Relaxed structures from a DFT study of Cl at the coincidence interface of Ru(0001) with bcc Ta(110)

They can include metastable forms and reference structures, such as a clean host or a free molecule. Learned potentials proposed many of the starting structures, and made any amorphous part.

A periodic cell (ClRu83Ta40), relaxed in r2SCAN with the first 22 atoms held:
124
Lattice="-4.0563 7.0257 0 -6.7605 -7.0257 0 -0.5443 -0.341 24.4468" pbc="T T T"
Ta -5.84 -5.061 20.402
Ta -8.843 -3.606 20.443
Ta -6.482 -2.196 20.449
Ta -9.472 -0.865 20.43
Ta -4.063 -0.865 20.43
Ta -7.08 0.648 20.432
Ta -1.671 0.648 20.432
Ta -4.488 1.965 20.402
Ta -7.491 3.42 20.443
Ta -5.131 4.83 20.449
Ru -6.695 -4.581 22.696
Ru -5.197 -2.349 22.712
Ru -7.977 -2.241 22.729
Ru -2.569 -2.241 22.729
Ru -9.255 0.135 22.736
Ru -3.846 0.135 22.736
Ru -7.994 2.344 22.735
Ru -2.585 2.344 22.735
Ru -5.344 2.445 22.696
Ru -3.846 4.677 22.712
Ru -6.494 -0.021 22.759
Ru -1.085 -0.021 22.759
Ru -6.032 -5.84 0.422
Ru -7.414 -3.498 0.422
Ru -4.703 -3.521 0.414
Ru -8.747 -1.152 0.419
Ru -6.03 -1.187 0.425
Ru -3.34 -1.152 0.419
Ru -7.362 1.166 0.444
Ru -4.68 1.187 0.427
Ru -1.952 1.164 0.437
Ru -6.062 3.527 0.422
Ru -3.35 3.503 0.413
Ru -4.676 5.839 0.424
Ru -6.036 -4.279 2.529
Ru -4.672 -1.952 2.525
Ru -7.384 -1.946 2.526
Ru -1.975 -1.944 2.522
Ru -8.73 0.395 2.528
Ru -6.02 0.387 2.533
Ru -3.319 0.397 2.527
Ru -0.612 0.39 2.542
Ru -7.386 2.737 2.528
Ru -4.684 2.746 2.527
Ru -1.976 2.736 2.527
Ru -3.318 5.073 2.523
Ru -6.018 -5.845 4.663
Ru -7.374 -3.507 4.687
Ru -4.668 -3.503 4.675
Ru -8.721 -1.165 4.683
Ru -6.019 -1.164 4.674
Ru -3.315 -1.162 4.677
Ru -7.37 1.179 4.668
Ru -4.667 1.179 4.667
Ru -1.966 1.178 4.665
Ru -6.022 3.519 4.667
Ru -3.318 3.519 4.674
Ru -4.664 5.861 4.671
Ru -6.008 -4.281 6.815
Ru -7.352 -1.955 6.822
Ru -4.648 -1.934 6.816
Ru -1.949 -1.946 6.804
Ru -8.716 0.396 6.808
Ru -6.015 0.408 6.806
Ru -3.302 0.395 6.818
Ru -0.606 0.401 6.812
Ru -4.658 2.744 6.812
Ru -1.956 2.748 6.815
Ru -7.367 2.752 6.814
Ru -3.304 5.085 6.808
Ru -5.997 -5.867 8.878
Ru -7.361 -3.533 8.947
Ru -4.66 -3.48 8.915
Ru -8.678 -1.168 8.911
Ru -5.995 -1.151 8.91
Ru -3.244 -1.165 8.925
Ru -7.38 1.201 8.903
Ru -4.65 1.18 8.908
Ru -1.969 1.182 8.891
Ru -6.01 3.519 8.923
Ru -3.31 3.528 8.912
Ru -4.642 5.884 8.901
Ru -10.032 -1.853 11.018
Ru -6.047 0.504 11.007
Ru -4.643 2.689 11.049
Ru -5.934 -4.332 11.08
Ru -7.218 -1.97 11.098
Ru -4.604 -1.889 11.053
Ru -8.659 0.332 11.061
Ru -3.406 0.34 11.115
Ru -7.416 2.789 11.082
Ru -5.878 5.016 11.109
Ru -2.099 2.932 11.184
Cl -7.531 -5.964 11.415
Ta -10.955 -0.227 13.323
Ta -5.048 -2.987 13.361
Ta -8.131 -1.52 13.381
Ta -2.713 -1.5 13.378
Ta -5.55 -0.212 13.365
Ta -8.527 1.296 13.385
Ta -3.178 1.335 13.415
Ta -6.116 2.664 13.353
Ta -3.756 4.074 13.362
Ta -7.451 -4.306 13.451
Ta -5.963 -5.031 15.744
Ta -6.527 -2.234 15.745
Ta -9.505 -0.828 15.736
Ta -4.09 -0.821 15.73
Ta -7.042 0.561 15.734
Ta -1.619 0.564 15.718
Ta -4.634 1.997 15.729
Ta -7.579 3.381 15.737
Ta -5.176 4.803 15.745
Ta -8.946 -3.639 15.753
Ta -7.413 -4.335 18.06
Ta -5.007 -2.915 18.075
Ta -7.974 -1.536 18.071
Ta -2.563 -1.533 18.07
Ta -10.964 -0.107 18.072
Ta -5.556 -0.113 18.068
Ta -8.508 1.289 18.07
Ta -3.099 1.287 18.068
Ta -6.061 2.688 18.055
Ta -3.658 4.11 18.075

A periodic cell (ClRu83Ta40), relaxed in r2SCAN with the first 22 atoms held:
124
Lattice="-4.0563 7.0257 0 -6.7605 -7.0257 0 -0.5443 -0.341 24.4468" pbc="T T T"
Ta -5.84 -5.061 20.402
Ta -8.843 -3.606 20.443
Ta -6.482 -2.196 20.449
Ta -9.472 -0.865 20.43
Ta -4.063 -0.865 20.43
Ta -7.08 0.648 20.432
Ta -1.671 0.648 20.432
Ta -4.488 1.965 20.402
Ta -7.491 3.42 20.443
Ta -5.131 4.83 20.449
Ru -6.695 -4.581 22.696
Ru -5.197 -2.349 22.712
Ru -7.977 -2.241 22.729
Ru -2.569 -2.241 22.729
Ru -9.255 0.135 22.736
Ru -3.846 0.135 22.736
Ru -7.994 2.344 22.735
Ru -2.585 2.344 22.735
Ru -5.344 2.445 22.696
Ru -3.846 4.677 22.712
Ru -6.494 -0.021 22.759
Ru -1.085 -0.021 22.759
Ru -6.029 -5.833 0.427
Ru -7.411 -3.491 0.422
Ru -4.699 -3.516 0.414
Ru -6.026 -1.181 0.424
Ru -8.745 -1.145 0.418
Ru -3.336 -1.144 0.413
Ru -7.36 1.172 0.443
Ru -4.676 1.194 0.424
Ru -1.952 1.172 0.439
Ru -6.06 3.534 0.42
Ru -3.347 3.511 0.414
Ru -4.674 5.845 0.425
Ru -6.03 -4.267 2.528
Ru -7.378 -1.932 2.526
Ru -4.665 -1.94 2.522
Ru -1.968 -1.932 2.526
Ru -8.724 0.408 2.53
Ru -6.015 0.4 2.529
Ru -3.314 0.41 2.538
Ru -0.605 0.399 2.53
Ru -7.38 2.748 2.524
Ru -1.972 2.748 2.527
Ru -4.678 2.759 2.528
Ru -3.314 5.085 2.525
Ru -6.01 -5.827 4.665
Ru -7.361 -3.486 4.674
Ru -4.661 -3.489 4.672
Ru -8.716 -1.148 4.675
Ru -6.008 -1.145 4.672
Ru -3.307 -1.149 4.665
Ru -7.366 1.198 4.668
Ru -4.659 1.202 4.666
Ru -1.955 1.197 4.667
Ru -6.016 3.538 4.671
Ru -3.307 3.54 4.688
Ru -4.655 5.881 4.679
Ru -5.991 -4.261 6.817
Ru -7.333 -1.92 6.813
Ru -4.641 -1.915 6.809
Ru -1.927 -1.925 6.808
Ru -8.701 0.42 6.809
Ru -6.01 0.424 6.793
Ru -3.297 0.432 6.803
Ru -0.592 0.426 6.807
Ru -7.353 2.769 6.824
Ru -4.649 2.767 6.811
Ru -1.938 2.771 6.817
Ru -3.296 5.109 6.824
Ru -3.262 -1.136 8.848
Ru -5.983 -5.821 8.902
Ru -7.327 -3.477 8.926
Ru -4.637 -3.444 8.923
Ru -8.654 -1.151 8.9
Ru -5.969 -1.1 8.92
Ru -7.364 1.215 8.923
Ru -4.634 1.201 8.883
Ru -1.963 1.235 8.883
Ru -5.993 3.548 8.931
Ru -3.28 3.551 8.931
Ru -4.649 5.906 8.938
Ru -7.359 -6.468 11.026
Ru -9.966 -1.863 11.03
Ru -8.722 0.365 11.041
Ru -4.562 2.652 11.025
Ru -5.948 -4.296 11.059
Ru -8.685 -4.127 11.114
Ru -7.161 -1.962 11.098
Ru -4.575 -1.827 11.102
Ru -6.048 0.53 11.065
Ru -7.376 2.786 11.095
Ru -5.701 4.866 11.242
Cl -2.949 -0.159 11.384
Ta -3.197 1.255 13.335
Ta -7.491 -4.446 13.367
Ta -5.096 -3.037 13.363
Ta -8.141 -1.578 13.375
Ta -10.951 -0.279 13.364
Ta -5.654 -0.28 13.418
Ta -8.557 1.261 13.377
Ta -6.115 2.589 13.364
Ta -3.72 3.971 13.352
Ta -2.723 -1.632 13.477
Ta -6.001 -5.084 15.718
Ta -8.954 -3.69 15.729
Ta -9.514 -0.872 15.737
Ta -7.072 0.524 15.747
Ta -1.672 0.524 15.703
Ta -4.626 1.948 15.722
Ta -7.6 3.331 15.742
Ta -6.551 -2.276 15.754
Ta -4.114 -0.873 15.76
Ta -5.18 4.742 15.763
Ta -7.427 -4.36 18.048
Ta -5.022 -2.942 18.079
Ta -7.987 -1.558 18.075
Ta -2.574 -1.561 18.078
Ta -10.979 -0.132 18.065
Ta -5.565 -0.135 18.075
Ta -8.524 1.267 18.069
Ta -3.11 1.265 18.064
Ta -6.069 2.662 18.053
Ta -3.669 4.087 18.072

A periodic cell (ClRu83Ta40), relaxed in r2SCAN with the first 22 atoms held:
124
Lattice="-4.0563 7.0257 0 -6.7605 -7.0257 0 -0.5443 -0.341 24.4468" pbc="T T T"
Ta -5.84 -5.061 20.402
Ta -8.843 -3.606 20.443
Ta -6.482 -2.196 20.449
Ta -9.472 -0.865 20.43
Ta -4.063 -0.865 20.43
Ta -7.08 0.648 20.432
Ta -1.671 0.648 20.432
Ta -4.488 1.965 20.402
Ta -7.491 3.42 20.443
Ta -5.131 4.83 20.449
Ru -6.695 -4.581 22.696
Ru -5.197 -2.349 22.712
Ru -7.977 -2.241 22.729
Ru -2.569 -2.241 22.729
Ru -9.255 0.135 22.736
Ru -3.846 0.135 22.736
Ru -7.994 2.344 22.735
Ru -2.585 2.344 22.735
Ru -5.344 2.445 22.696
Ru -3.846 4.677 22.712
Ru -6.494 -0.021 22.759
Ru -1.085 -0.021 22.759
Ru -6.05 -5.849 0.426
Ru -7.434 -3.509 0.421
Ru -4.723 -3.531 0.413
Ru -8.769 -1.163 0.415
Ru -6.05 -1.196 0.424
Ru -3.361 -1.162 0.42
Ru -7.383 1.155 0.443
Ru -4.699 1.176 0.427
Ru -1.974 1.154 0.442
Ru -6.083 3.517 0.42
Ru -3.369 3.496 0.412
Ru -4.697 5.829 0.419
Ru -6.074 -4.299 2.53
Ru -7.42 -1.964 2.524
Ru -4.708 -1.972 2.524
Ru -2.011 -1.963 2.521
Ru -8.765 0.379 2.527
Ru -6.057 0.37 2.531
Ru -3.357 0.379 2.525
Ru -0.647 0.371 2.533
Ru -7.422 2.718 2.527
Ru -4.721 2.729 2.525
Ru -2.011 2.718 2.526
Ru -3.355 5.057 2.532
Ru -6.075 -5.873 4.677
Ru -7.425 -3.533 4.689
Ru -4.725 -3.534 4.678
Ru -8.776 -1.192 4.668
Ru -6.072 -1.191 4.668
Ru -3.373 -1.192 4.667
Ru -2.019 1.15 4.663
Ru -7.427 1.151 4.669
Ru -4.724 1.15 4.659
Ru -6.077 3.49 4.679
Ru -3.37 3.491 4.67
Ru -4.72 5.836 4.662
Ru -6.081 -4.328 6.828
Ru -7.427 -1.982 6.814
Ru -4.724 -1.975 6.809
Ru -2.016 -1.986 6.801
Ru -8.791 0.361 6.814
Ru -6.094 0.365 6.809
Ru -3.378 0.363 6.804
Ru -0.679 0.378 6.805
Ru -7.436 2.708 6.819
Ru -4.732 2.698 6.8
Ru -2.027 2.71 6.812
Ru -3.371 5.043 6.808
Ru -6.112 -5.917 8.947
Ru -7.441 -3.537 8.942
Ru -4.737 -3.525 8.917
Ru -8.767 -1.23 8.881
Ru -6.082 -1.189 8.92
Ru -3.34 -1.213 8.888
Ru -7.472 1.142 8.916
Ru -4.754 1.117 8.908
Ru -2.053 1.149 8.909
Ru -6.067 3.455 8.918
Ru -3.395 3.496 8.892
Ru -4.735 5.826 8.853
Ru -4.644 -1.891 11.042
Ru -3.424 0.327 11.03
Ru -2.1 2.795 11.031
Ru -6.054 -4.353 11.061
Ru -7.23 -2.051 11.126
Ru -8.82 0.278 11.087
Ru -6.193 0.408 11.067
Ru -4.725 2.585 11.071
Ru -7.481 2.726 11.06
Ru -5.982 4.947 11.051
Ru -0.858 0.62 11.23
Cl -3.638 5.578 11.41
Ta -5.99 2.801 13.341
Ta -7.374 -4.224 13.352
Ta -4.943 -2.908 13.355
Ta -7.891 -1.38 13.435
Ta -2.567 -1.367 13.361
Ta -5.372 -0.081 13.381
Ta -8.371 1.389 13.367
Ta -2.995 1.412 13.362
Ta -3.566 4.13 13.351
Ta -10.797 -0.009 13.513
Ta -5.88 -4.957 15.733
Ta -8.858 -3.57 15.726
Ta -6.415 -2.163 15.75
Ta -3.986 -0.758 15.727
Ta -4.533 2.064 15.729
Ta -7.482 3.457 15.713
Ta -5.064 4.864 15.714
Ta -9.386 -0.753 15.768
Ta -6.936 0.642 15.753
Ta -1.554 0.651 15.773
Ta -6.014 2.728 18.049
Ta -7.37 -4.297 18.055
Ta -4.958 -2.879 18.069
Ta -7.92 -1.498 18.079
Ta -2.509 -1.502 18.064
Ta -10.914 -0.069 18.082
Ta -5.502 -0.071 18.069
Ta -8.459 1.333 18.079
Ta -3.055 1.329 18.074
Ta -3.613 4.147 18.071

A periodic cell (ClRu83Ta40), relaxed in r2SCAN with the first 22 atoms held:
124
Lattice="-4.0563 7.0257 0 -6.7605 -7.0257 0 -0.5443 -0.341 24.4468" pbc="T T T"
Ta -5.84 -5.061 20.402
Ta -8.843 -3.606 20.443
Ta -6.482 -2.196 20.449
Ta -9.472 -0.865 20.43
Ta -4.063 -0.865 20.43
Ta -7.08 0.648 20.432
Ta -1.671 0.648 20.432
Ta -4.488 1.965 20.402
Ta -7.491 3.42 20.443
Ta -5.131 4.83 20.449
Ru -6.695 -4.581 22.696
Ru -5.197 -2.349 22.712
Ru -7.977 -2.241 22.729
Ru -2.569 -2.241 22.729
Ru -9.255 0.135 22.736
Ru -3.846 0.135 22.736
Ru -7.994 2.344 22.735
Ru -2.585 2.344 22.735
Ru -5.344 2.445 22.696
Ru -3.846 4.677 22.712
Ru -6.494 -0.021 22.759
Ru -1.085 -0.021 22.759
Ru -6.058 -5.842 0.425
Ru -7.441 -3.502 0.421
Ru -4.729 -3.524 0.412
Ru -8.777 -1.155 0.419
Ru -6.057 -1.189 0.426
Ru -3.367 -1.155 0.42
Ru -7.389 1.161 0.442
Ru -4.706 1.186 0.42
Ru -1.981 1.163 0.443
Ru -6.089 3.524 0.418
Ru -3.378 3.502 0.408
Ru -4.705 5.838 0.425
Ru -6.086 -4.286 2.529
Ru -4.719 -1.957 2.52
Ru -7.433 -1.948 2.52
Ru -2.023 -1.949 2.521
Ru -8.777 0.393 2.529
Ru -6.068 0.384 2.53
Ru -3.369 0.392 2.526
Ru -0.662 0.383 2.535
Ru -7.433 2.729 2.524
Ru -4.733 2.741 2.539
Ru -2.026 2.731 2.525
Ru -3.369 5.069 2.523
Ru -6.093 -5.856 4.667
Ru -7.444 -3.514 4.671
Ru -4.744 -3.513 4.663
Ru -8.795 -1.168 4.671
Ru -6.092 -1.173 4.665
Ru -3.389 -1.172 4.671
Ru -7.447 1.169 4.675
Ru -4.74 1.171 4.657
Ru -2.038 1.17 4.674
Ru -6.095 3.511 4.673
Ru -3.389 3.515 4.664
Ru -4.738 5.857 4.68
Ru -6.101 -4.303 6.808
Ru -7.449 -1.959 6.8
Ru -4.749 -1.953 6.802
Ru -2.041 -1.96 6.8
Ru -8.81 0.391 6.822
Ru -6.11 0.399 6.805
Ru -3.401 0.39 6.809
Ru -0.714 0.401 6.822
Ru -7.461 2.731 6.808
Ru -4.751 2.73 6.811
Ru -2.052 2.735 6.812
Ru -3.398 5.076 6.808
Ru -6.139 -5.871 8.927
Ru -7.458 -3.542 8.905
Ru -4.777 -3.506 8.905
Ru -8.802 -1.182 8.895
Ru -3.402 -1.182 8.884
Ru -6.104 -1.149 8.902
Ru -7.474 1.195 8.944
Ru -4.787 1.164 8.885
Ru -2.11 1.196 8.938
Ru -6.1 3.472 8.902
Ru -3.424 3.54 8.883
Ru -4.754 5.858 8.924
Ru -7.389 -1.994 10.979
Ru -4.759 -1.897 11.047
Ru -6.083 5.017 10.95
Ru -6.088 -4.346 11.064
Ru -3.467 0.237 11.088
Ru -8.899 0.332 11.056
Ru -0.817 0.437 11.13
Ru -7.52 2.771 11.059
Ru -2.033 2.853 11.093
Ru -3.394 5.224 11.088
Ru -6.289 0.351 11.161
Cl -4.266 2.383 11.631
Ta -6.005 2.744 13.32
Ta -7.326 -4.266 13.375
Ta -4.899 -2.95 13.363
Ta -2.495 -1.46 13.364
Ta -7.924 -1.419 13.364
Ta -10.748 -0.1 13.406
Ta -5.335 -0.145 13.413
Ta -8.334 1.353 13.362
Ta -3.521 4.127 13.421
Ta -2.86 1.286 13.455
Ta -5.857 -4.98 15.741
Ta -8.822 -3.602 15.74
Ta -6.401 -2.184 15.726
Ta -9.359 -0.781 15.732
Ta -3.946 -0.794 15.735
Ta -4.513 2.031 15.729
Ta -7.47 3.416 15.723
Ta -5.046 4.832 15.74
Ta -6.917 0.613 15.754
Ta -1.493 0.597 15.781
Ta -7.358 -4.306 18.06
Ta -4.947 -2.893 18.066
Ta -7.91 -1.511 18.072
Ta -2.496 -1.52 18.071
Ta -10.898 -0.082 18.078
Ta -5.493 -0.087 18.07
Ta -8.45 1.318 18.074
Ta -3.044 1.313 18.081
Ta -6.005 2.708 18.05
Ta -3.598 4.131 18.073

A periodic cell (ClRu83Ta40), relaxed in r2SCAN with the first 22 atoms held:
124
Lattice="-4.0563 7.0257 0 -6.7605 -7.0257 0 -0.5443 -0.341 24.4468" pbc="T T T"
Ta -5.84 -5.061 20.402
Ta -8.843 -3.606 20.443
Ta -6.482 -2.196 20.449
Ta -9.472 -0.865 20.43
Ta -4.063 -0.865 20.43
Ta -7.08 0.648 20.432
Ta -1.671 0.648 20.432
Ta -4.488 1.965 20.402
Ta -7.491 3.42 20.443
Ta -5.131 4.83 20.449
Ru -6.695 -4.581 22.696
Ru -5.197 -2.349 22.712
Ru -7.977 -2.241 22.729
Ru -2.569 -2.241 22.729
Ru -9.255 0.135 22.736
Ru -3.846 0.135 22.736
Ru -7.994 2.344 22.735
Ru -2.585 2.344 22.735
Ru -5.344 2.445 22.696
Ru -3.846 4.677 22.712
Ru -6.494 -0.021 22.759
Ru -1.085 -0.021 22.759
Ru -6.042 -5.85 0.427
Ru -7.427 -3.511 0.417
Ru -4.714 -3.531 0.413
Ru -8.761 -1.164 0.421
Ru -6.042 -1.196 0.424
Ru -3.353 -1.163 0.42
Ru -7.374 1.153 0.441
Ru -4.691 1.176 0.426
Ru -1.965 1.156 0.44
Ru -6.075 3.516 0.42
Ru -3.362 3.494 0.408
Ru -4.689 5.829 0.423
Ru -6.057 -4.3 2.529
Ru -7.404 -1.963 2.522
Ru -4.692 -1.971 2.522
Ru -1.996 -1.964 2.52
Ru -8.749 0.377 2.53
Ru -6.041 0.37 2.534
Ru -3.341 0.378 2.525
Ru -0.631 0.369 2.53
Ru -7.406 2.715 2.527
Ru -4.705 2.726 2.526
Ru -1.997 2.717 2.538
Ru -3.339 5.055 2.522
Ru -6.049 -5.876 4.677
Ru -7.401 -3.538 4.669
Ru -4.698 -3.534 4.671
Ru -8.755 -1.194 4.68
Ru -6.048 -1.191 4.67
Ru -3.347 -1.195 4.664
Ru -7.403 1.148 4.673
Ru -1.994 1.149 4.665
Ru -4.699 1.15 4.674
Ru -6.052 3.488 4.67
Ru -3.349 3.493 4.663
Ru -4.696 5.832 4.667
Ru -6.043 -4.323 6.814
Ru -7.394 -1.985 6.806
Ru -4.695 -1.981 6.807
Ru -1.985 -1.989 6.8
Ru -8.759 0.352 6.82
Ru -6.055 0.369 6.814
Ru -3.352 0.358 6.797
Ru -0.65 0.37 6.804
Ru -7.402 2.708 6.816
Ru -4.692 2.703 6.81
Ru -1.992 2.706 6.821
Ru -3.339 5.05 6.808
Ru -6.075 -5.886 8.929
Ru -7.396 -3.576 8.9
Ru -4.697 -3.523 8.919
Ru -8.724 -1.241 8.921
Ru -6.048 -1.196 8.912
Ru -3.319 -1.222 8.888
Ru -4.694 1.125 8.932
Ru -7.431 1.15 8.913
Ru -2.025 1.156 8.889
Ru -6.036 3.452 8.923
Ru -3.351 3.486 8.875
Ru -4.695 5.831 8.904
Ru -6.156 0.381 11.047
Ru -0.753 0.405 11.023
Ru -5.964 4.979 11.034
Ru -5.952 -4.378 11.082
Ru -7.281 -2.058 11.069
Ru -4.654 -1.91 11.054
Ru -10.122 -1.776 11.106
Ru -8.807 0.335 11.052
Ru -3.422 0.258 11.056
Ru -4.7 2.601 11.127
Ru -7.421 2.748 11.068
Cl -2.364 3.132 11.592
Ta -7.36 -4.241 13.339
Ta -4.982 -2.902 13.37
Ta -8.001 -1.365 13.384
Ta -2.589 -1.404 13.369
Ta -5.402 -0.095 13.381
Ta -10.834 -0.04 13.387
Ta -8.428 1.393 13.369
Ta -3.028 1.353 13.397
Ta -6.055 2.77 13.374
Ta -3.712 4.184 13.459
Ta -5.908 -4.956 15.735
Ta -8.869 -3.567 15.73
Ta -6.46 -2.163 15.739
Ta -9.435 -0.753 15.735
Ta -4.02 -0.763 15.728
Ta -6.969 0.634 15.742
Ta -1.574 0.643 15.746
Ta -4.556 2.065 15.735
Ta -7.519 3.444 15.74
Ta -5.129 4.877 15.769
Ta -7.386 -4.296 18.054
Ta -4.979 -2.883 18.069
Ta -7.934 -1.496 18.07
Ta -2.531 -1.502 18.077
Ta -10.934 -0.064 18.069
Ta -5.518 -0.073 18.07
Ta -8.481 1.327 18.072
Ta -3.069 1.332 18.075
Ta -6.03 2.718 18.057
Ta -3.624 4.149 18.078

A periodic cell (ClRu83Ta40), relaxed in r2SCAN with the first 22 atoms held:
124
Lattice="-4.0563 7.0257 0 -6.7605 -7.0257 0 -0.5443 -0.341 24.4468" pbc="T T T"
Ta -5.84 -5.061 20.402
Ta -8.843 -3.606 20.443
Ta -6.482 -2.196 20.449
Ta -9.472 -0.865 20.43
Ta -4.063 -0.865 20.43
Ta -7.08 0.648 20.432
Ta -1.671 0.648 20.432
Ta -4.488 1.965 20.402
Ta -7.491 3.42 20.443
Ta -5.131 4.83 20.449
Ru -6.695 -4.581 22.696
Ru -5.197 -2.349 22.712
Ru -7.977 -2.241 22.729
Ru -2.569 -2.241 22.729
Ru -9.255 0.135 22.736
Ru -3.846 0.135 22.736
Ru -7.994 2.344 22.735
Ru -2.585 2.344 22.735
Ru -5.344 2.445 22.696
Ru -3.846 4.677 22.712
Ru -6.494 -0.021 22.759
Ru -1.085 -0.021 22.759
Ru -6.046 -5.843 0.429
Ru -7.43 -3.503 0.421
Ru -4.717 -3.525 0.412
Ru -8.764 -1.157 0.419
Ru -6.046 -1.191 0.426
Ru -3.355 -1.156 0.418
Ru -7.378 1.16 0.442
Ru -4.694 1.183 0.427
Ru -1.97 1.161 0.443
Ru -6.078 3.524 0.421
Ru -3.366 3.501 0.41
Ru -4.694 5.835 0.423
Ru -6.063 -4.285 2.534
Ru -7.413 -1.954 2.526
Ru -4.698 -1.961 2.526
Ru -2.004 -1.952 2.525
Ru -8.758 0.389 2.529
Ru -6.051 0.382 2.532
Ru -3.347 0.389 2.53
Ru -0.639 0.381 2.531
Ru -7.415 2.73 2.528
Ru -4.711 2.74 2.531
Ru -2.005 2.729 2.528
Ru -3.346 5.067 2.522
Ru -6.062 -5.856 4.666
Ru -7.417 -3.52 4.676
Ru -4.709 -3.515 4.676
Ru -8.767 -1.174 4.674
Ru -6.06 -1.18 4.663
Ru -3.356 -1.181 4.665
Ru -7.425 1.17 4.661
Ru -4.71 1.169 4.665
Ru -2 1.169 4.665
Ru -6.066 3.508 4.673
Ru -3.354 3.514 4.668
Ru -4.704 5.852 4.669
Ru -6.061 -4.301 6.813
Ru -7.406 -1.962 6.804
Ru -4.706 -1.952 6.827
Ru -1.997 -1.965 6.799
Ru -3.312 0.349 6.784
Ru -8.772 0.388 6.816
Ru -6.136 0.359 6.767
Ru -0.664 0.394 6.809
Ru -7.423 2.73 6.831
Ru -2.013 2.73 6.835
Ru -4.706 2.779 6.793
Ru -3.356 5.074 6.81
Cl -4.752 1.12 8.467
Ru -6.089 -5.876 8.925
Ru -7.4 -3.515 8.92
Ru -4.729 -3.5 8.939
Ru -8.747 -1.203 8.909
Ru -1.992 1.186 8.949
Ru -4.712 5.859 8.932
Ru -3.284 -1.267 8.955
Ru -6.081 -1.19 8.955
Ru -7.503 1.171 8.969
Ru -6.095 3.54 8.953
Ru -3.339 3.576 8.958
Ru -6.042 -4.367 11.088
Ru -7.315 -2.056 11.071
Ru -4.691 -1.874 11.084
Ru -8.865 0.32 11.065
Ru -3.466 0.351 11.115
Ru -0.754 0.458 11.087
Ru -4.691 2.592 11.117
Ru -7.459 2.769 11.081
Ru -2.056 2.768 11.071
Ru -5.938 4.981 11.095
Ru -3.325 5.143 11.075
Ru -6.256 0.43 11.245
Ta -3.633 4.05 13.344
Ta -7.389 -4.288 13.356
Ta -4.981 -2.952 13.365
Ta -2.612 -1.451 13.383
Ta -8.009 -1.437 13.372
Ta -10.84 -0.152 13.388
Ta -5.407 -0.125 13.444
Ta -8.418 1.338 13.375
Ta -2.965 1.312 13.376
Ta -6.04 2.733 13.363
Ta -5.91 -4.992 15.73
Ta -8.866 -3.612 15.722
Ta -6.46 -2.195 15.739
Ta -9.425 -0.793 15.728
Ta -4.551 2.029 15.731
Ta -7.519 3.411 15.735
Ta -5.102 4.822 15.739
Ta -4.005 -0.796 15.753
Ta -6.978 0.606 15.762
Ta -1.553 0.595 15.752
Ta -7.383 -4.319 18.052
Ta -4.977 -2.9 18.073
Ta -7.937 -1.517 18.071
Ta -2.524 -1.52 18.077
Ta -10.927 -0.094 18.069
Ta -5.52 -0.089 18.076
Ta -8.477 1.312 18.075
Ta -3.068 1.31 18.075
Ta -6.029 2.708 18.055
Ta -3.622 4.126 18.07
